- non-crystalline Al2O3 layer over a non-crystalline InGaZnO4 underlayer, Zn atom (bonded to 1 H at 1.63 Å and 3 O at 1.97 to 2.03 Å; bonded to the added H; 5.9 Å into the amorphous InGaZnO4 from the interface) at an O vacancy with added 2 H (charge +2; 6.8 Å into the amorphous InGaZnO4 from the interface) in a stack: HSE06 (remark: one small model of the interface; includes a wider rearrangement of the stack; atoms move off their sites) ground-state Zn partial charge from intrinsic atomic orbitals 1.49 e